DFT results

Calculations on orthorhombic dibismuth triselenide in Pnma, No. 62 (+1.5% [010] uniaxial strain, lateral dimensions fixed) with r²SCAN yield a calculated band gap of 1.2 eV. Experimentally, unstrained Bi2Se3 (tetradymite, R-3m) has a band gap of 0.27 eV (298 K).

Calculations on HfFe4Al8 in I4/mmm with HSE yield a calculated band gap of 0.0 eV.

With M06-SX, we obtain for Ga3B3As4P2 in P3m1, No. 156 a calculated band gap of 0.9 eV.

With r²SCAN, we obtain for MoGa in I41/amd, No. 141 (using the CrGa cell parameters) a calculated band gap of 0.0 eV.

Calculations on LiAs3O8 in C2/m, No. 12 (biaxially strained by -1.5% in the (001) plane) with HSE yield a calculated band gap of 3.4 eV.

With TASK, we obtain for KMg4PAs2 in P4/mmm, No. 123 (pressurized to 2 GPa) a calculated band gap of 1.9 eV.

With AM05, we obtain for Ag3AlF8 in C222, No. 21 (uniaxial strain ∥ [100]: -1%) a calculated band gap of 0.0 eV.

Calculations on rutile titanium(IV) oxide in P42/mnm, No. 136 with GW (G0W0@PBEsol) yield a calculated band gap of 3.3 eV. When it is measured, the band gap is 3.0 eV (rutile, direct).

Calculations on Cs2LiVI6 in P-3m1, No. 164 (uniaxial strain ∥ [0001]: +1%) with vdW-DF2 yield a calculated band gap of 0.0 eV.

With TM, we obtain for UCoGa in P-62m, No. 189 a calculated band gap of 0.0 eV. As measured, it has a band gap of 0 eV (ZrNiAl type, a metal, no gap).

Calculations on Nb3Ru4In in R-3m (-0.75% biaxial strain in the (0001) plane) with DFT-LDA yield a calculated band gap of 0.0 eV.

Calculations on Be2Mg3Se2Te3 in R3m, No. 160 (ε_biax = +2% in the (0001) plane, all other strains zero) with B3LYP yield a calculated band gap of 2.8 eV.

Calculations on MgCdTe2 in Amm2 (+3% uniaxial strain along [010]) with revM11 yield a calculated band gap of 6.2 eV.

With M06-SX, we obtain for Mg2Cd4Se4TeS in Cm, No. 8 a calculated band gap of 2.1 eV.

With GGA-PBEsol, we obtain for Cs3RhF6 in R-3, No. 148 a calculated band gap of 2.1 eV.

Calculations on Sr2CaMgCl8 in Pmmm, No. 47 with HSE yield a calculated band gap of 5.9 eV.

Calculations on La2PbI2 in R-3m, No. 166 (biaxially strained by -1% in the (001) plane) with M05-2X yield a calculated band gap of 2.7 eV.

With HSE, we obtain for NaSrGeNbO6 in F-43m a calculated band gap of 4.7 eV.

With GW (G0W0@PBE), we obtain for C22H24S4 in P-1, No. 2 a calculated band gap of 3.4 eV.

Calculations on HfSe3 in Cmcm with HSE03 yield a calculated band gap of 0.7 eV. Experiment gives HfSe3 (ZrSe3 type, P21/m) an optical gap of 1.02 eV (diffuse reflectance spectroscopy).

Calculations on Hf6CoSe2 in P-62m, No. 189 (+2.4% [1-100] uniaxial strain, lateral dimensions fixed) with HSE yield a calculated band gap of 0.0 eV.

Calculations on CSe2 in P42/mnm (at 3 GPa) with HISS yield a calculated band gap of 2.4 eV.

With GGA-PBEsol, we obtain for Ni5CuGa4 in P4/mmm, No. 123 (biaxially strained by -0.8% in the (001) plane) a calculated band gap of 0.0 eV.

With HSE, we obtain for Si4Ge3Sn in Cmm2, No. 35 a calculated band gap of 0.6 eV.